1. Li2IrSi (space group No. 216): DFT (r2SCAN) net spin moment 0.00 Bohr magnetons per atom
2. YNbCo2Ge4 (space group No. 71): DFT (r2SCAN) net spin moment 0.00 Bohr magnetons per atom
3. ZrTiGe (space group No. 129): DFT (r2SCAN) net spin moment 0.00 Bohr magnetons per atom
4. Ca3TeO6 (space group P21/c): DFT (r2SCAN) net spin moment 0.00 Bohr magnetons per atom
5. Nb4C3H (space group Pm-3m): DFT (r2SCAN) net spin moment 0.00 Bohr magnetons per atom
6. Na3Sn2Bi (space group No. 123): r2SCAN+rVV10 net spin moment 0.00 Bohr magnetons per atom
7. ZnIn2Se3S (space group No. 38): optB86b-vdW net spin moment 0.00 Bohr magnetons per atom
8. Ti8Nb2Al2Sn3 (space group No. 187): DFT (r2SCAN) (remark: the magnetic order is undecided) net spin moment 0.03 Bohr magnetons per atom
9. BaTaNbO6 (space group No. 143): DFT (r2SCAN) net spin moment 0.00 Bohr magnetons per atom
10. SrAg5 (space group No. 191): DFT-PBE net spin moment 0.00 Bohr magnetons per atom
11. Hf6PbBi (space group Pm-3): DFT-PBEsol net spin moment 0.00 Bohr magnetons per atom
12. SrAl2GeO6 (space group No. 63): DFT (r2SCAN) net spin moment 0.00 Bohr magnetons per atom